Calculated properties

Crystal	Symmetry	Functional	Mean Bader charge on cesium atoms [e]	Mean Bader charge on scandium atoms [e]	Mean Bader charge on chlorine atoms [e]
CsSc2Cl7	P21/m	r2SCAN+rVV10	0.90	2.00	-0.70